Calculated properties

r2SCAN run on cubic scandium oxide (Ia-3), H-vacancy pair (H_{i}–V_{Sc}), charge -2, C1 symmetry, atom: the defect's H, with 1 O as neighbours finished: highest single-atom vibrational wavenumber with all other atoms frozen = 3300 1/cm, Einstein-oscillator wavenumber ν̃_E for one atom vibrating along its second-stiffest axis in an otherwise rigid lattice = 903 1/cm, Einstein wavenumber along the softest principal axis (all other atoms fixed) = 687 1/cm
r²SCAN+rVV10 run on monoclinic HfO2(001) hydroxylated to 7.6 bridging OH/nm², reaction O-H* + O-InMe2* → (O)2InMe* + CH4 (later ligand exchange; following O-H* + InMe3 → O-InMe2* + CH4; the grafted In is bonded to two O of the surface), 1.06 nm² supercell (remark: not checked against measurements) finished: reaction energy to the separated products = -0.01 eV, surface reaction energy before desorption of the gaseous product = -0.25 eV, desorption energy of the gas-phase product = 0.25 eV
PBEsol on r²SCAN geometries run on niobium disilicide (P6222), Pt diffusing by the vacancy mechanism, replacing niobium, with a niobium-site vacancy as its partner (remark: not checked against measurements) finished: solute–vacancy binding energy (positive = attractive) = 0.36 eV
r2SCAN run on alpha-quartz SiO2 (P3221), vacancy of Si next to interstitial H, net spin 2 μB at charge +1 and 1 μB at charge 0 (remark: such energies were too low in their lab check) finished: classical (Franck-Condon) emission energy for radiative electron capture at charge +1 = 1.09 eV, vertical photoionisation energy for hole release from charge state +1 = 5.52 eV
CCSD(T)//ωB97X-D3(BJ) run on gas-phase dissociation VCl3(NMe2) → VCl2(NMe2) + Cl (remark: not checked against measurements; some of this molecule's thresholds have a large triples correction; spin-contaminated) finished: bond strength (BDE, 0 K) = 3.54 eV
DD-PBE0 on HSE06 geometries run on monoclinic ZrO2 (P21/c), C on O's site next to Mg on Zr's site, charge -1, spin 1/2, on the O site with 3 Zr at a mean 2.09 Å, about C1 symmetry, nucleus: Zr with 6 O at 2.05 to 2.29 Å and 1 C at 2.61 Å, 2.61 Å from the atom with the most spin (remark: this charge is never the stable one; the sign means little, as η is near 1) finished: CQ(⁹¹Zr) = -52.2 MHz
r2SCAN run on Pd segregant at the Ti-terminated Ru(0001)/TiN(111) coincidence interface, Γ = 1/1.01 atoms/nm², 16:13 interface supercell, twisted by 13.9°, TiN lattice strained 0.3% and 0.3% (remark: not checked against measurements; an idealized interface, with no sites tried inside the TiN; the conductor would break within itself first) finished: ΔE_seg (free surface) for a solute moving from a bulk Ru substitutional site onto the Ru fracture surface, negative if bound = -0.84 eV
HSE06 on r²SCAN+rVV10 geometries run on vacancy-compensated Mg-doped Pca2₁ Hf0.5Zr0.5O2, Mg on 6.25% of cation sites and vacancies on 3.12% of O sites, (111) thin film, +2% epitaxial strain, one Hf15Zr15Mg2O62 SQS supercell, lowest unconstrained path found for ferroelectric switching of 32 f.u. finished: calculated VBM–CBM gap (at the transition state) = 5.4 eV
r²SCAN + transition-state theory with a kT/h prefactor run on •Si≡Si3 defect near the SiO2/Si(001) interface in model 3, 0.8 Å into the Si from interface 2, total charge 0, reaction: Si• + H2O → Si-OH + H (remark: one path at one site in one model; the bonds that change differ from those named; the released atom ends up bonded, not free; an end point may not be fully relaxed; the reactants have a lower arrangement; not checked against measurements) finished: log10 of the ZPE-corrected forward rate constant in s⁻¹ at 125 °C = 4.6, log10 of the ZPE-corrected forward rate constant in s⁻¹ at 400 °C = 8.3
r2SCAN run on silicon-I, C-Te pair (C_{i}–Te_{Si}), M_tot = 1 μ_B at q = +1, M_tot = 0 μ_B at q = 0 finished: configuration coordinate displacement ΔQ for the +1/0 transition = 1.01 amu^½ Å, maximum atomic displacement between charge states +1 and 0 = 0.10 Å
ωB97M-V/SMD//B3LYP-D4 run on transition state of neutral hydrolysis of the Sc-O bond in Sc(OH)2(H2O)-OSc(OH)2(H2O) (Sc2O3 cluster) in aqueous solution, 3 further explicit waters, in pure water, hydrolysis; at this point: Sc-O breaks finished: Wiberg bond index of the Sc–O bond to the leaving group = 0.06
r²SCAN ΔSCF on r²SCAN+rVV10 geometries run on hydroxyl-terminated bixbyite In2O3(111) with 3.4 bridging OH groups per square nanometer, C atom (in C9H17N2Zr; bonded to 3 H and N; 0.9 Å above the adsorbate-free surface's top heavy atom) of the adsorbed product of the step O-H* + ZrCp(NMe2)3 → O-Zr(C5H5)(NMe2)2* + HNMe2, 0.56 nm⁻² coverage (remark: not checked against measurements; the product may have lower forms) finished: C 1s core-level shift relative to C bonded to 3 H and N in gas-phase ZrCp(NMe2)3 = -0.46 eV, initial-state part of the C 1s shift (relative to C bonded to 3 H and N in gaseous ZrCp(NMe2)3) = 0.83 eV, final-state C 1s core-level shift contribution relative to the C bonded to 3 H and N in free ZrCp(NMe2)3 molecules = -1.29 eV